Relaxed structures from a DFT study of the gas-phase abstraction Cu(hfac)(vtms) + H → Cu(Si(CH2)(CH3)2(CHCH2))(hfac) + H2; hfac: hexafluoroacetylacetonate, vtms: vinyltrimethylsilane, SiC5H12

They can include metastable forms and fragments. Learned potentials proposed many of the starting structures.

The reactants' complex (10 C, 1 Cu, 6 F, 14 H, 2 O and 1 Si atoms, doublet), relaxed in ωB97X-D3(BJ):
34
pbc="F F F"
Cu 0.08 -1.484 -0.114
C -2.309 -1.49 -0.352
H -2.6 -2.052 0.544
H -2.396 -2.013 -1.31
C -1.939 -0.188 -0.288
H -1.926 0.268 0.712
Si -1.508 0.907 -1.766
C -1.736 -0.064 -3.341
H -2.777 -0.402 -3.461
H -1.077 -0.945 -3.361
H -1.486 0.564 -4.212
C 0.257 1.492 -1.572
H 0.483 2.261 -2.33
H 0.423 1.944 -0.581
H 0.981 0.673 -1.7
C -2.673 2.37 -1.703
H -3.723 2.049 -1.785
H -2.56 2.928 -0.76
H -2.464 3.065 -2.532
O -0.114 -1.192 1.844
C 0.794 -0.819 2.629
C 2.131 -0.536 2.332
H 2.797 -0.212 3.128
C 2.63 -0.661 1.024
O 2.024 -1.026 -0.008
C 4.112 -0.296 0.761
F 4.749 -1.319 0.175
F 4.176 0.764 -0.062
F 4.78 0.017 1.884
C 0.305 -0.659 4.087
F -0.695 0.238 4.138
F -0.163 -1.829 4.549
F 1.271 -0.243 4.922
H 0.152 -2.11 -1.494
